formula; space group; theory; volume [Å³ per atom]
Ca2Pd3; Immm; r2SCAN meta-GGA; 20.9
RhTi3B4; Pmmm; r2SCAN meta-GGA; 10.1